Simulation summary

Task: estimate the PBEsol on rescaled r²SCAN geometries result for an unsupported (110) film with a thickness of 0.57 nm, made of tetragonal CuAl₂ (copper dialuminide) (I4/mcm) (5-atomic-layer slab with two Al-terminated surfaces, each cleaved 1.35 Å above the underlying Al layer, top side carrying an ordered H adlayer of 4.9 × 10¹⁴ atoms/cm²) (remark: this method missed its lab check on elements' work functions).
Answer: average work function of the top and bottom surfaces 4.45 eV

Q: What does DFT-r2SCAN give for boron at the coincidence-lattice interface of ruthenium (0001) with the nitrogen-terminated (111) face of TiN (Ru-site substitutional solute 1.6 Å off the interface plane, 1 solute per 1.01 nm², 16:13 surface-cell ratio, 13.9° in-plane rotation, TiN under 0.3% and 0.3% strain) (remark: not checked against measurements; an idealized interface, with no sites tried inside the TiN; the solute relaxes over 1 Å off that site)?
A: The impurity segregation energy, bulk Ru interstitial site as zero (negative = exothermic segregation) is -0.48 eV.